{"compound": "amorphous SiO2 with 4.1 OH per nm²", "system": "dicarbonyl(cyclopentadienyl)cobalt adsorbed on a full inhibitor layer of bis(dimethylamino)dimethylsilane (bound by SiMe2(NMe2)2 + H* → SiC4H12N* + C2H7N; 2.1 per nm²), less one molecule per cell,, 1.45 nm² cell", "method": "HSE06-D3(BJ)//r2SCAN+rVV10", "remark": "not checked against measurements; one patch of a glass that a learned potential made; the reference layer relaxed to a lower form; the slab has a lower form", "non-dissociative adsorption energy (negative if bound) [eV]": -0.69}
{"compound": "W (110), bare", "system": "dichlorobis(cyclopentadienyl)hafnium adsorbed on a full inhibitor layer of aniline (bound by aniline → C6H6N* + ½ H2; 2.7 per nm²), less one molecule per cell,, at a gas pressure of 10 Pa, in a 1.48 nm² simulation cell", "method": "transition-state theory on r2SCAN+rVV10", "remark": "not checked against measurements; with estimated vibrations", "log10 of the equilibrium site occupancy (fraction of sites) by the intact molecule at 250 °C, neglecting reactions": -0.2}
{"compound": "amorphous HfO2 with 6.7 OH per nm²", "system": "reaction Hf(NMe2)4 → HfC8H24N4(H)* (in which the surface's O-H bond parts, with what it took from the surface in brackets; Hf(NMe2)4 = tetrakis(dimethylamido)hafnium) at a full inhibitor layer of phenylphosphonic acid (bound by PhPO3H2 + OH* → PC6H5O3* + H* + H2O; 3.3 per nm²), less one molecule per cell,, 1.19 nm² cell", "method": "ωB97M-V//r2SCAN+rVV10", "remark": "not checked against measurements; one patch of a glass that a learned potential made", "E(adsorbed products) − E(separated reactants) [eV]": -1.54}
{"compound": "Ru (0001), bare", "system": "reaction Ru(tmm)(CO)3 → Ru(tmm)(CO)2* + CO* (Ru(tmm)(CO)3 = tricarbonyl(trimethylenemethane)ruthenium) at a full inhibitor layer of FC6H4NH2 (bound by FC6H4NH2 → C6H5NF* + ½ H2; 2.5 per nm²), 1.57 nm² supercell", "method": "optB88-vdW//r2SCAN+rVV10", "remark": "not checked against measurements; the inhibitors move aside, over an unknown barrier", "E(adsorbed products) − E(separated reactants) [eV]": -1.10}
{"compound": "TiN(100) (clean surface)", "system": "reaction Mo(CO)6 → Mo(CO)5* + CO* at a full inhibitor layer of butanethiol (bound by BuSH → C4H9S* + ½ H2; 5.6 per nm²), at a gas pressure of 10 Pa, in a 1.78 nm² simulation cell", "method": "transition-state theory on rev-vdW-DF2//r2SCAN+rVV10", "remark": "not checked against measurements; from a constrained structure, not a true saddle; its electronic state is in doubt; the final products' energy is unknown; the reference layer relaxed to a lower form; with estimated vibrations", "log10 of the net rate per site in s⁻¹ at 150 °C, ignoring competing reactions": -63.5, "log10 of the net rate per site in s⁻¹ at 250 °C, ignoring competing reactions": -51.8, "log10 of the net rate per site in s⁻¹ at 350 °C, ignoring competing reactions": -43.7}
{"compound": "Cu (110), bare", "system": "reaction HfCl4 → HfCl3* + Cl* at a full inhibitor layer of butanethiol (bound by BuSH → C4H9S* + ½ H2; 5.6 per nm²), less one molecule per cell,, at a gas pressure of 10 Pa, in a 1.08 nm² simulation cell", "method": "transition-state theory on rev-vdW-DF2//r2SCAN+rVV10", "remark": "not checked against measurements; from a constrained structure, not a true saddle; the inhibitors move aside, over an unknown barrier; the top may be a constrained point on the way into the layer; with estimated vibrations", "log10 of the net rate per site in s⁻¹ at 150 °C, ignoring competing reactions": -12.4, "log10 of the net rate per site in s⁻¹ at 250 °C, ignoring competing reactions": -10.0, "log10 of the net rate per site in s⁻¹ at 350 °C, ignoring competing reactions": -8.4}